Within PBEsol, neutral V_Sn (14-fold site) in Nb4Sn3 [#139] (35-atom simulation cell) is found to have a D(E) averaged from about 0.4 eV below to about 0.4 eV above E_F of 0.628 states/eV per atom.
Neutral As_i in In4GaAsSb4 [#160] (30-atom simulation cell) was studied in r2SCAN (remark: doubtful: a missing or small moment may come from starting with too little spin, or none), where its D(E) averaged from about 0.4 eV below to about 0.4 eV above E_F equals 0.126 states/eV per atom.
Sc3AgAl3Ge2 [#157] was studied in PBEsol, where its D(E) averaged from about 0.4 eV below to about 0.4 eV above E_F equals 0.502 states/eV per atom.
Neutral Fe_Mn in MnFeCo2 [#119] (32-atom simulation cell) was studied in HSE06, where its D(E) averaged from about 0.4 eV below to about 0.4 eV above E_F equals 0.298 states/eV per atom, its spin polarisation of the electronic states near the Fermi level equals -46.63 %, its net spin magnetic moment per cell equals 81.02 μB and its maximum site-projected spin moment equals 3.727 μB.
Within r2SCAN, NbVCrCo [#139] (remark: doubtful) is found to have a D(E) averaged from about 0.4 eV below to about 0.4 eV above E_F of 0.680 states/eV per atom, a spin polarisation of the electronic states near the Fermi level of 64.26 %, a Hill shear modulus of 59.50 GPa, a Young's modulus (Voigt–Reuss–Hill average) of 160.1 GPa, a maximum site-projected spin moment of 1.466 μB and a Poisson's ratio from the Hill-averaged bulk and shear moduli of 0.346.
Ba2Cu4GeSb3 [#115] was studied in PBEsol, where its D(E) averaged from about 0.4 eV below to about 0.4 eV above E_F equals 0.341 states/eV per atom.
Ta_Ti (next to 4 Al and 8 Co) in Ti2NbCo6Al3 [#25] (substituted fraction x = 1/8) was studied in BLYP, where its D(E) averaged from about 0.4 eV below to about 0.4 eV above E_F equals 0.813 states/eV per atom.
Within HSE06, Co_Cu in MgHfCu4 [#216] (substituted fraction x = 1/16) is found to have a D(E) averaged from about 0.4 eV below to about 0.4 eV above E_F of 0.395 states/eV per atom.
Within HSE06, YAg9Bi2 [#12] is found to have a D(E) averaged from about 0.4 eV below to about 0.4 eV above E_F of 0.375 states/eV per atom.
Neutral Cu_Ir in IrCo3Ag3Cu [#115] (32-atom simulation cell) was studied in r2SCAN, where its D(E) averaged from about 0.4 eV below to about 0.4 eV above E_F equals 0.633 states/eV per atom, its spin polarisation of the electronic states near the Fermi level equals -59.58 %, its net spin magnetic moment per cell equals 26.04 μB and its maximum site-projected spin moment equals 2.085 μB.
Cu8SiGe [#83] was studied in HSE06, where its D(E) averaged from about 0.4 eV below to about 0.4 eV above E_F equals 0.195 states/eV per atom and its highest Γ-point phonon frequency of the simulation cell equals 271.2 cm-1.
Within HSE12s, neutral V_Co (4-fold site) in La2Co3PtAs4 [#115] (30-atom simulation cell) is found to have a D(E) averaged from about 0.4 eV below to about 0.4 eV above E_F of 0.248 states/eV per atom, a spin polarisation of the electronic states near the Fermi level of 5.88 %, a net spin magnetic moment per cell of 2.046 μB and a maximum site-projected spin moment of 1.999 μB.